Calculated properties

Task: estimate the LAK on r²SCAN geometries result for a Zn atom (neighbours O at 1.97, 1.99, 2.06 and 2.19 Å; H at 1.68 Å; nearest metal Zn at 2.75 Å; 1.68 Å from the defect) at interstitial H (charge -1; as H on metal; nearest metals Zn at 1.7 Å, Zn at 1.8 Å, In at 2.2 Å, Zn at 2.5 Å and In at 3.2 Å) in amorphous InGaZnO4 (a-InGaZnO4) (remark: such values missed their lab check; a learned potential made the glass; usually not the lowest form at this charge).
Answer: C_Q (e²qQ/h) of ⁶⁷Zn 22.9 MHz and asymmetry parameter η of the electric field gradient tensor 0.26